[PET-MAD-S 1.6 (machine-learned potential)] trigonal BiMg₆Ca₃Sb₂As₃ (P31m): volume = 26.0 Å³ per atom
[optB88-vdW] orthorhombic TiTe₃Se (Ama2): volume = 28.7 Å³ per atom
[PET-OMat-S (machine-learned potential)] trigonal RuCo (P3̄m1): volume = 12.6 Å³ per atom
[DFT-PBEsol] orthorhombic GaFeV₂ (Ama2): volume = 12.2 Å³ per atom